Computed values

Cu6Ag2PtIr (space group No. 6)
functional: vdW-DF-cx
remark: doubtful: it includes the strain energy of another functional's geometry
energy of mixing ΔE_mix (reference states: PtAgCu3 and IrAgCu3, both in space group R3m): 2.948 meV/atom